{"compound": "Mg6ZrO8", "space_group": "Fm-3m", "method": "r2SCAN meta-GGA", "E_form [eV atom⁻¹]": -3.0}
{"compound": "Ba3Fe3Se7", "space_group": "P63mc", "method": "r2SCAN+rVV10", "E_form [eV atom⁻¹]": -1.3}
{"compound": "Y2Hf2O5S2", "space_group": "I4/mmm", "method": "r2SCAN meta-GGA", "E_form [eV atom⁻¹]": -3.4}
{"compound": "ThPo2Br2", "space_group": "C2/m", "method": "r2SCAN+rVV10", "E_form [eV atom⁻¹]": -1.3}
{"compound": "Al2WO6", "space_group": "P-31m", "method": "r2SCAN meta-GGA", "E_form [eV atom⁻¹]": -2.8}
{"compound": "LaAsP4", "space_group": "P21/m", "method": "r2SCAN meta-GGA", "E_form [eV atom⁻¹]": -0.7}
{"compound": "SrGeF6", "space_group": "R-3", "method": "r2SCAN meta-GGA", "E_form [eV atom⁻¹]": -3.3}
{"compound": "AgGeTeO6", "space_group": "C2/c", "method": "r2SCAN meta-GGA", "E_form [eV atom⁻¹]": -1.1}